{"compound": "cubic aluminum nitride (AlN)", "space_group": "#205", "method": "WC", "remark": "doubtful: it includes the strain energy of another functional's geometry", "energy difference ΔE with respect to the wurtzite phase [meV/atom]": 406.9}
{"compound": "InN", "space_group": "P-6m2", "method": "MACE-MPA-0 (machine-learned potential)", "energy difference ΔE with respect to the wurtzite phase [meV/atom]": 488.2}